Simulation summary

DFT-r2SCAN run on K2VO2(PO4) (Cc) finished: density = 2.56 g/cm³, energy above competing phases = 17 meV/atom, cohesive energy = 5.18 eV/atom